DFT results

Crystal & Space group & Case & Theory & Calculated band gap [eV] \\
\hline
Mg2ZnCd2HgTe6 & Cm & - & evGW0@r²SCAN & 2.04 \\
La2AlSi & P21/m & (100) surface, 11.7 Å film & HSE06 & 0.00 \\
Cs2TlCl5 & I4mm & - & r²SCAN+rVV10 & 2.81 \\
strontium indium gallium oxide (Sr2InGaO5) & Ima2 & - & HSE06 & 3.06 \\
Sr2SbBr & - & (001) film, about 10 Å thick ({100} on the underlying cubic axes), with As for the outermost Sb & r2SCAN & 1.49 \\
Ca2In3 & Fdd2 & (100) surface, 5.4 Å film & HSE06 & 0.00 \\
Ba3SrSi6 & Amm2 & - & r2SCAN & 0.00 \\
tin selenide (Sn3Se4) & R-3m & free-standing 2D crystal, thickness of 2 layers & LDA & 0.00 \\
In5N2P3 & Cm & - & HSE06 & 0.00 \\
intermetallic CaMg3Cu3(0001) & P6_3/m & 8.4 Å thin film & PBEsol & 0.00 \\
intermetallic FeRhNi2(100) & I4/mmm & 8.9 Å thin film & HSE06 & 0.00 \\
zirconium niobium tungsten nitride (ZrNbW2N4) & P-6m2 & (11-20)-oriented surface, 5.9 Å thin film & PBEsol & 0.00 \\